Q: What does r²SCAN+rVV10 give for the B-terminated ReB$_{2}$ (0001)–Be (0001) interface?
A: The reversible work per unit area to separate the interface into two free surfaces is 2.12 J m⁻², the work of adhesion W$_{ad}$ (at most 2γ_metal) is 2.12 J m⁻², the angle of contact is 86 ° and the metal–substrate distance is 1.61 Å.

Q: What does r²SCAN+rVV10 give for P-43m Cu3NbS4(110) on Fm-3m Na2O(110)?
A: The work per unit area to separate the interface into two free surfaces is 0.98 J m⁻², the minimum interfacial distance is 1.83 Å and the interface dipole potential is 3.32 eV.

Q: What does r²SCAN+rVV10 give for Pm-3m ScAl3(100) on Pm-3m Ti3AlN(100)?
A: The work per unit area to separate the interface into two free surfaces is 3.67 J m⁻², the minimum interfacial distance is 2.82 Å and the contact potential difference Φ(ScAl$_{3}$) − Φ(Ti$_{3}$AlN) is 0.31 eV.

Task: estimate the r²SCAN+rVV10 result for TiSi$_{2}$ (010) (Cmcm) with a MAX-phase Ti$_{2}$GaN (0001) overlayer.
Answer: work per unit area to separate the interface into two free surfaces 5.24 J m⁻², minimum interfacial distance 2.56 Å and contact potential difference Φ(Ti$_{2}$GaN) − Φ(TiSi$_{2}$) -0.45 eV

Q: What does r²SCAN+rVV10 give for tetragonal Ga$_{2}$AsP (112) [zincblende (110)] with a half-Heusler YNiSb (110) overlayer?
A: The work per unit area to separate the interface into two free surfaces is 1.41 J m⁻², the minimum interfacial distance is 2.30 Å and the interface dipole potential is -1.05 eV.

Q: What does r²SCAN+rVV10 give for Fd-3m Y2Ti2O7(110) on Fm-3m GeTe(110)?
A: The work per unit area to separate the interface into two free surfaces is 0.50 J m⁻², the minimum interfacial distance is 1.87 Å and the interface dipole potential is -1.23 eV.

Q: What does r²SCAN+rVV10 give for rhombohedral Sb (0001) with a tetragonal NbAs (103) overlayer?
A: The work per unit area to separate the interface into two free surfaces is 0.72 J m⁻², the minimum interfacial distance is 2.77 Å and the contact potential difference Φ(NbAs) − Φ(Sb) is 0.66 eV.

Q: What does r²SCAN+rVV10 give for Pca21 HfO2(100) on Pna21 MgSiN2(010)?
A: The work per unit area to separate the interface into two free surfaces is 3.53 J m⁻², the minimum interfacial distance is 1.66 Å and the interface dipole potential is 1.22 eV.

Task: estimate the r²SCAN+rVV10 result for trigonal SnS$_{2}$ (0001) with a WC-type MoP (0001) overlayer (remark: this method failed a lab check: work of separation).
Answer: work per unit area to separate the interface into two free surfaces 3.28 J m⁻²

Task: estimate the r²SCAN+rVV10 result for zircon-type CaCrO$_{4}$ (101) with a tetragonal AlGaAs$_{2}$ (100) [zincblende (110)] overlayer.
Answer: work per unit area to separate the interface into two free surfaces 0.96 J m⁻², minimum interfacial distance 1.80 Å and interface dipole potential -1.05 eV

Task: estimate the r²SCAN+rVV10 result for I-42d AgInS2(110) on I-42d MgSiAs2(110).
Answer: reversible work per unit area to separate the interface into two free surfaces 1.52 J m⁻², minimum distance across the interface 2.19 Å and interface dipole energy 0.29 eV

Task: estimate the r²SCAN+rVV10 result for monoclinic SrAl$_{4}$O$_{7}$ (110) with an orthorhombic SrSn (111) overlayer (remark: this method failed a lab check: work of separation).
Answer: work per unit area to separate the interface into two free surfaces 1.46 J m⁻²